Crystal, Symmetry, Functional, Volume [Å3/atom]
AgBS2, P21, PET-OMat-S (machine-learned potential), 19.6
InGaAl4P6, No. 1, HSE06 hybrid DFT, 21.2
SnCo3Ge2, P6/mmm, GGA-PBEsol, 14.2
Ta3AgAu, No. 107, vdW-DF3-opt1, 17.3